Simulation summary

r2SCAN+rVV10 predicts that ZrCp(NMe2)3 adsorbed on bare NiSi(010), in the setting Pnma, whose b is the shortest axis (not dissociated, surface concentration 0.44E14 cm-2) (remark: partly dissociated, with a bond stretched by over 18%; the thin slab distorts; the surface is metastable, as it has a lower form) has a deformation energy of the surface of 0.37 eV, a deformation energy of the adsorbate of 3.99 eV and an interaction energy of the deformed adsorbate and surface of -7.38 eV.

ωB97M-V//ωB97X-D3(BJ) gives the formation of O⁻ and neutral WCl4(thf) by DEA to WOCl4(thf) in the gas phase (thf: tetrahydrofuran) (remark: not checked against measurements) a thermochemical threshold energy at 0 K of 4.18 eV.

HSE gives the oxygen–magnesium complex (O_C–Mg_C) in diamond (carbon) (charge +1, spin 3/2, about Cs symmetry, nucleus: Mg with 1 O at 1.72 Å and 10 C at 1.87 to 2.58 Å, part of the defect, 2.35 Å from the atom with the most spin) (remark: the ground state is unsure; the isotropic part lacks core polarization) a principal ²⁵Mg hyperfine value (smallest in size) of 4.21 MHz, a principal ²⁵Mg hyperfine value (middle in size) of 6.82 MHz and a principal ²⁵Mg hyperfine value (largest in size) of 10.4 MHz.

transition-state theory with Eckart tunneling on ωB97M-V//ωB97X-D3(BJ) predicts that the ligand redistribution BBr3(g) + Al(CH3)2Cl(g) → BBr2Cl(g) + Al(CH3)2Br(g) (remark: not checked against measurements; overstated, as the saddle lies below the reactants) has a log10 of the rate constant in cm³ molecule⁻¹ s⁻¹ (100 °C, high-pressure limit) of -12.5, a log10 of the rate constant in cm³ molecule⁻¹ s⁻¹ (200 °C, high-pressure limit) of -13.0, a log10 of the rate constant in cm³ molecule⁻¹ s⁻¹ (300 °C, high-pressure limit) of -13.4 and a log10 of the rate constant in cm³ molecule⁻¹ s⁻¹ (400 °C, high-pressure limit) of -13.6.

r²SCAN gives WC in P-6m2 (WC-type structure, under a constant hydrostatic tension of 2 GPa, in tension along [0001], other stresses relaxed, stress and strain counted from the hydrostatic state) (remark: past the first instability in r2SCAN) a transverse strain (along [2-1-10], at 12.5% tensile strain) of -1.8 %, a transverse strain (along [2-1-10], at 15% tensile strain) of -2.0 %, a transverse strain (along [2-1-10], at 17.5% tensile strain) of -2.3 %, a transverse strain (along [2-1-10], at 20% tensile strain) of -2.6 %, a transverse strain (along [2-1-10], at 22.5% tensile strain) of -3.0 % and a transverse strain (along [2-1-10], at 25% tensile strain) of -3.4 %.

detailed balance with unit sticking on RPBE//rev-vdW-DF2 predicts that Co(Me-amd)2 adsorbed on Co/Si-terminated CoSi(100) (Me-amd: N,N'-dimethylacetamidinate) (remark: the same calculation in rev-vdW-DF2 missed its lab check on binding energies) has a log10 of the desorption rate constant in s⁻¹ (200 °C) of -1.4 and a log10 of the desorption rate constant in s⁻¹ (300 °C) of 2.9.

HISS gives O-vacancy defect near the interface between SiO2 and Si(001) (depth in a-SiO2 = 0.5 Å, relative to interface 1) (remark: one site in one model; one charge is only metastable; the same calculation in HSE06 missed its lab check) a transition level above valence band of Si (+2/0) of -0.95 eV and a transition level above valence band of Si (+1/0) of -2.20 eV.

HSE06 on r2SCAN+rVV10 geometries gives an isolated slab with 5 metal-atom layers built from bulk non-polar Pbcn ZrO2 in the (101) orientation (indices in the a, b, c = 5.0, 5.6, 5.2 Å setting, adsorbate-free) (remark: not checked against measurements; the Pbcn crystal isn't quite a minimum; it may have no barrier to the lower form; only metastable; the k-mesh can miss a band edge) an ionisation energy (face with the higher vacuum level) of 6.88 eV and an electron affinity (face with the higher vacuum level) of 2.26 eV.

HSE06-D3//r2SCAN+rVV10 predicts that W(NtBu)2(NMe2)2 adsorbed on bare β-Ga2O3(010) (not dissociated, surface concentration 0.49E14 cm-2) (remark: not checked against measurements; the surface is metastable, as it has a lower form) has an adsorption energy (negative if bound) of -4.31 eV.

DD-r2SCAN gives Zn on Sn's site next to a vacancy of O in rutile SnO2 in P42/mnm (in its lowest form at each charge) (remark: not checked against measurements) a transition level above valence band (+1/0) of 1.34 eV, a pressure coefficient of the transition level's height above the valence band (+1/0) of -7 meV/GPa and a pressure coefficient of the transition level's depth below the conduction band (+1/0) of 61 meV/GPa.

HSE06 on r2SCAN geometries gives an In atom (neighbours O at 2.14, 2.15, 2.16 and 2.26 Å; H at 1.79 Å; nearest metal Zn at 3.04 Å; 1.79 Å from the defect) at an O vacancy holding one H (charge +1; as H on metal; the missing O was bonded to 4 In; nearest metals In at 2.0 Å, In at 2.4 Å, In at 2.4 Å, In at 2.9 Å and In at 3.4 Å) in amorphous In-Zn oxide (In:Zn = 5:1) (remark: such values missed their lab check, which had only other elements; a learned potential made the glass) a quadrupole coupling C_Q of ¹¹⁵In of -334 MHz and a field-gradient asymmetry η of 0.66.

harmonic transition-state theory on optB88-vdW//rev-vdW-DF2 predicts that the reaction Ir(Me-amd)(CO)2* → Ir(CH3NC(CH3)NCH2)(CO)2* + H* on Ir(111) precovered with 7.4 Si per nm² (1.61 nm² cell, Me-amd: N,N'-dimethylacetamidinate) (remark: the same calculation in rev-vdW-DF2 missed its lab check on clean surfaces' barriers; the surface itself rearranges; may be too fast, as any rise to the separated fragments isn't counted) has a log10 of the forward rate constant in s⁻¹ (200 °C) of 2.2, a log10 of the forward rate constant in s⁻¹ (300 °C) of 4.1, a log10 of the forward rate constant in s⁻¹ (400 °C) of 5.4 and a log10 of the reaction probability per collision from the gas (300 °C) of 0.0.

r²SCAN gives W substituting for Al at the Σ3 (111)[1-10] symmetric tilt grain boundary in CsCl-type RuAl (solute coverage of 1.62 nm⁻²) (remark: not checked against measurements; the solute's site lies off the boundary plane) a segregation energy from the same sort of site in bulk RuAl (negative if bound) (most stable site) of 0.69 eV.

r2SCAN with a full core hole predicts that an O atom (neighbours Zn at 1.90 Å (which has 3 O), In at 2.10 Å (5 O), In at 2.10 Å (6 O)) in a-InGaZnO4 at a low density of 4.75 g/cm³ (defect-free, melt-quenched sample 6, broadened by 1 eV, energy scale aligned to the experimental peak of ZnO) (remark: such values missed their lab check; a learned potential made the glass) has an onset of the O K-edge absorption (where the cross-section reaches 0.25 Mb) of 531.51 eV, a centroid of the O K-edge absorption (over 528 to 548 eV) of 538.36 eV, a peak energy of the O K-edge absorption (1st of 4 peaks) of 533.0 eV, a peak energy of the O K-edge absorption (2nd of 4 peaks) of 536.5 eV, a peak energy of the O K-edge absorption (3rd of 4 peaks) of 539.5 eV and a peak energy of the O K-edge absorption (4th of 4 peaks) of 543.7 eV.

r2SCAN on HSE06 geometries predicts that the beryllium–boron complex (Be_Al–B_Al) in wurtzite aluminium nitride (charge 0, spin 1/2, about C1 symmetry, nucleus: B with 4 N at 1.60 to 1.67 Å, part of the defect, 1.6 Å from the atom with the most spin) has a quadrupole coupling eQVzz/h of ¹¹B of 0.33 MHz and a net spin on the atom (in its Voronoi cell) of -0.016 electrons.

PBEsol ΔSCF on HSE06 geometries predicts that a Ga atom (bonded to 4 N at 1.90 to 1.98 Å; 1.9 Å from the defect's centre; 1.6 Å into the GaN from the interface at the N face (000-1) of GaN) at an N dangling bond (backed by three Ga) (charge -1; 0.9 Å into the GaN from the interface at the N face (000-1) of GaN) in a stack of GaN(0001) with an overlayer of HfO2 (remark: atoms' shifts narrowly missed their lab check; one small model of the interface) has a core-level Ga 2p binding-energy shift (relative to the mean line inside the GaN without the defect) of -0.63 eV, an initial-state part of the Ga 2p shift (relative to the mean line inside the GaN without the defect) of -0.57 eV and a final-state (screening) part of the Ga 2p shift (relative to the mean line inside the GaN without the defect) of -0.06 eV.

r2SCAN on HSE06 geometries predicts that the nitrogen–aluminum complex (N_O–Al_Hf) in HfZrO4 (hafnium zirconate) in Pc, No. 7 (polar orthorhombic phase, Hf and Zr in alternate (001) planes, charge -1, spin 1/2, on the O site with 2 Hf and 1 Zr at a mean 2.11 Å, about C1 symmetry, nucleus: Zr with 6 O at 2.01 to 2.34 Å and 1 N at 2.25 Å, 2.25 Å from the atom with the most spin) (remark: this charge is never the stable one; the isotropic part lacks core polarization; in a test radical the isotropic part was over 25% off the all-electron value) has an axial ⁹¹Zr hyperfine coupling b (A∥ = a + 2b) of -1.02 MHz.

r2SCAN+rVV10 on r2SCAN geometries predicts that amorphous LaAlO3 with one added Ni atom (q = +2, midgap Fermi level, mean over the most stable site in each supercell) (remark: not checked against measurements; a learned potential made the glass) has a solution energy (against bulk Ni) of 0.85 eV and a solution energy (against a free Ni atom) of -4.00 eV.

r2SCAN + T-matrix and Boltzmann transport predicts that a chromium interstitial in diamond-cubic germanium (q = +1, S = 5/2, without phonon–carrier scattering, n_def = 1×10²⁰ cm⁻³) (remark: this method missed its lab check on dopants that give free carriers; leaves out scattering by the defect's spin or reorientation) has a lattice thermal conductivity at 300 K (with only the defect's force-constant change, as if it had no mass) of 44.3 W/(m K).

GGA-PBEsol predicts that Mo diffusion along the Σ5 (310)[001] symmetric tilt grain boundary in fcc Rh (remark: the same calculation in r2SCAN missed its lab check) has a migration barrier of the Mo interstitial or interstitialcy (along [001]) of 0.43 eV and a migration barrier of the Mo interstitial or interstitialcy (along [1-30]) of 0.58 eV.

HSE predicts that the copper–tin complex (Cu_i–Sn_Si) in c-elemental silicon (charge 0, spin 1/2, about C2v symmetry, nucleus: Si with 4 Si at 2.34 to 2.36 Å, 4.77 Å from the atom with the most spin, mean of 2 alike) (remark: probably depends on the cell's size; the isotropic part lacks core polarization) has a principal ²⁹Si hyperfine value (smallest in size) of -51.4 MHz, a principal ²⁹Si hyperfine value (middle in size) of -51.5 MHz and a principal ²⁹Si hyperfine value (largest in size) of -55.9 MHz.

r²SCAN gives an O vacancy holding one H (charge -1; with two electrons trapped on metals) in amorphous InZnO_x (In/Zn = 2/1) (remark: not checked against measurements; a learned potential made the glass; without the cell's charged background, about 0.2 eV higher per unit of positive charge; with the core hole its sign may differ; most sites may ionize in a larger cell; some sites aren't minima in HSE06; some sites include a lasting rearrangement of the glass; most sites are probably less stable than at charge +1) an initial-state O 1s binding-energy shift (averaged over the O within 4 Å of the defect, relative to the same atoms without it, mean over 22 sites) of -0.01 eV, an initial-state O 1s binding-energy shift (averaged over the O within 4 Å of the defect, relative to the same atoms without it, lowest of 22 sites) of -0.22 eV and an initial-state O 1s binding-energy shift (averaged over the O within 4 Å of the defect, relative to the same atoms without it, highest of 22 sites) of 0.13 eV.

HSE predicts that interstitial O near the interface of Al2SiO5 on GaN(0001) (0.0 Å into the amorphous Al2SiO5 from interface 2, the N face, (000-1), of GaN against Al2SiO5, bonded to 1 Al + 3 Ga at charge +2, bonded to 1 Ga + 2 Si at charge -2) (remark: one site in one model; a metastable level; its depth differs with its charge; this method missed its lab check) has a transition level above valence band of GaN (+1/0) of 0.22 eV, a transition level below conduction band of GaN (+1/0) of 2.99 eV, a transition level above valence band of amorphous Al2SiO5 (+1/0) of 1.17 eV and a transition level below conduction band of amorphous Al2SiO5 (+1/0) of 4.54 eV.

r²SCAN predicts that an O atom (bonded to 3 Ga; 2.72 Å from the defect) at an O vacancy holding two H (charge +2; as one H on metal and a hydroxyl; the missing O was bonded to 3 Ga; nearest metals Ga at 1.9 Å, Ga at 1.9 Å, Ga at 3.1 Å, Ga at 3.8 Å and Ga at 3.9 Å) in amorphous In-Ga oxide (In:Ga = 1:5) (remark: not checked against measurements; a learned potential made the glass; without the cell's charged background, about 0.2 eV higher per unit of positive charge; with the core hole its sign may differ) has an initial-state O 1s binding-energy shift (relative to its element's mean in the defect-free film) of 0.43 eV and an initial-state O 1s binding-energy shift (relative to the same atom without the defect) of 0.49 eV.

r2SCAN+rVV10//rev-vdW-DF2 predicts that the overall Pt(s) deposition reaction from PtF6(g) and Al(CH3)3(g), releasing AlF3(g) and 3 CH3F(g) (remark: this method missed its lab check, putting depositions too far uphill) has an electronic reaction energy of -11.15 eV, a reaction free energy with each gas at 1 bar (200 °C) of -12.15 eV, a reaction free energy with each gas at 1 bar (300 °C) of -12.37 eV and a reaction free energy with each gas at 1 bar (400 °C) of -12.59 eV.

rev-vdW-DF2 gives the band of the O-H stretch of OH bonded to two Al (one mode per cell) at the reacting site after the step O-H* + Ru(EtCp)2 → O-Ru(EtCp)* + EtCpH on hydroxylated α-Al2O3(0001), with 15.3 bridging OH per nm² (1.4 nm² cell) (remark: not checked against measurements; the product may have lower forms) an infrared intensity (per cell, field normal to the surface) of 5.2 km/mol.

HSE gives Ir on Ti's site in rutile TiO2 in P42/mnm (charge +3, spin 1, about D2h symmetry, nucleus: Ir with 6 O at 1.88 to 1.89 Å, part of the defect and with the most spin) (remark: the ground state is unsure) a net spin on the atom (in its Voronoi cell) of 1.047 electrons, a net s spin on the atom (in its PAW sphere) of 0.058 electrons, a net p spin on the atom (in its PAW sphere) of 0.006 electrons, a net d spin on the atom (in its PAW sphere) of 1.070 electrons and a net f spin on the atom (in its PAW sphere) of -0.001 electrons.

r2SCAN on HSE06 geometries gives the hydrogen–tin complex (H_i–Sn_Ga) in wurtzite gallium mononitride in P6_3mc, No. 186 (charge +1, spin 1/2, about Cs symmetry, nucleus: Ga with 4 N at 1.93 to 1.97 Å, 3.2 Å from the atom with the most spin) (remark: this charge is never the stable one) a quadrupole coupling eQVzz/h of ⁶⁹Ga of 6.88 MHz and a net spin on the atom (in its Voronoi cell) of 0.000 electrons.

r²SCAN predicts that a nitrogen-site vacancy in zinc-blende boron nitride (spin-polarized, total moment 1 μB at charge state 0 and 0 μB at charge state -1) (remark: a lower electronic state was found; such values missed their lab check) has an emission width at 0 K (hole capture at charge -1) of 0.86 eV.

r²SCAN gives Sn (elemental tin) in I4_1/amd, No. 141 (β-tin type, [001] shear on (010), remaining stresses relaxed to zero) a shear modulus (at small strain) of 27.2 GPa.

HSE06 on r2SCAN+rVV10 geometries predicts that antipolar Pbca-ZrO2 with 3.12% of the host cations replaced by silicon and 3.12% by cerium (stress-free, Zr30SiCeO64 SQS supercell, one configuration) (remark: not checked against measurements) has a highest filled level relative to the polar Pca21 phase's (aligned at the anions) of 0.06 eV and a lowest empty level relative to the polar Pca21 phase's (aligned at the anions) of 0.08 eV.

rev-vdW-DF2 gives the reaction 2 Mo((CH3)3CN)2(N(CH3)2)2(g) + 12 (CH3)3CNH2(g) → Mo2N(s) + 24 CH3CH2CH3(g) + 19/2 N2(g) (remark: this method missed its lab check, putting depositions too far uphill) an electronic reaction energy of -4.50 eV, a reaction free energy with each gas at 1 bar (200 °C) of -20.42 eV, a reaction free energy with each gas at 1 bar (300 °C) of -23.41 eV and a reaction free energy with each gas at 1 bar (400 °C) of -26.34 eV.